Calculated properties

With scalar-relativistic ωB97M-V, we obtain for a single gas-phase pair of neutral Lu and Hg atoms (lowest-lying state found, central collision (b = 0), energy in the centre-of-mass frame) (remark: not checked against measurements) a classical turning point at 1 eV of 2.363 Å, a classical turning point at 3 eV of 2.142 Å, a classical turning point at 10 eV of 1.844 Å, a classical turning point at 30 eV of 1.555 Å, a classical turning point at 100 eV of 1.253 Å and a classical turning point at 300 eV of 1.006 Å.
With scalar-relativistic CCSD(T), we obtain for a single gas-phase pair of neutral Tc and Re atoms (lowest-lying state found, central collision (b = 0), energy in the centre-of-mass frame) (remark: not checked against measurements; lacks spin-orbit coupling, which matters here; less sure, as one determinant describes the pair poorly) a classical turning point at 1 eV of 1.711 Å, a classical turning point at 3 eV of 1.655 Å and a classical turning point at 10 eV of 1.535 Å.
Calculations on a single gas-phase pair of neutral Hf and Hg atoms (lowest-lying state found, central collision (b = 0), energy in the centre-of-mass frame) with scalar-relativistic Hartree-Fock (remark: not checked against measurements; lacks spin-orbit coupling, which matters here) yield a classical turning point at 1 eV of 2.634 Å, a classical turning point at 3 eV of 2.255 Å, a classical turning point at 10 eV of 1.887 Å, a classical turning point at 30 eV of 1.572 Å, a classical turning point at 100 eV of 1.262 Å and a classical turning point at 300 eV of 1.011 Å.
Calculations on a single gas-phase pair of neutral La and Re atoms (lowest-lying state found, central collision (b = 0), energy in the centre-of-mass frame) with scalar-relativistic ωB97M-V (remark: not checked against measurements; lacks spin-orbit coupling, which matters here) yield a classical turning point at 1 eV of 1.854 Å, a classical turning point at 3 eV of 1.786 Å, a classical turning point at 10 eV of 1.648 Å, a classical turning point at 30 eV of 1.471 Å, a classical turning point at 100 eV of 1.236 Å and a classical turning point at 300 eV of 1.009 Å.